Q: What does PET-OMat-S (machine-learned potential) give for TaSiC2 (No. 156)?
A: The elastic modulus C44 is 45.21 GPa.